r2SCAN run on BiO8SmV2 (I-4m2), window: 780 1250 finished: frequency of the most intense IR-active phonon from 780 to 1250 cm⁻¹ = 792 cm⁻¹, integrated molar absorption coefficient of the strongest IR line from 780 to 1250 cm⁻¹ = 4292 km/mol per formula unit, integrated infrared intensity per unit volume over the 780–1250 cm⁻¹ region = 29.14 km/mol per Å³, fraction of the full-spectrum IR intensity in the strongest line between 780 and 1250 cm⁻¹ = 31 %, maximum zone-center phonon frequency without the nonanalytic correction = 893 cm⁻¹